{"formula": "Sc3IrC4", "sg": "C2/m", "xc": "r2SCAN + SOC", "remark": "The undoped crystal's own electrons and holes change the coefficient by 10 μV/K or more up to 10²¹ per cm³ at 300 K, up to 10²¹ at 600 K and up to 10²¹ at 900 K, and the second set's often at heavier doping and lower temperature too. Those values hang on the overlap, and on giving electrons and holes the same relaxation time. r2SCAN can close a real gap", "ni(300 K) [per cm³]": 4.8e+20, "ni(600 K) [per cm³]": 6.7e+20, "ni(900 K) [per cm³]": 9.2e+20}